First-principles data

compound & symmetry & theory & result \\
\hline
B$_{6}$P$_{5}$N & P-62m & r2SCAN+rVV10 & m$_{e}$* 0.21 m₀ \\
Ba$_{2}$InO$_{3}$Cl & P4/nmm & DFT-PBEsol & lowest ω$_{opt}$(Γ) (< 0 if imaginary) 38.96 cm-1; mean clamped-ion dielectric constant 4.234; static refractive index n(0) averaged over directions 2.058; n$_{e}$ − n$_{o}$ -0.018 \\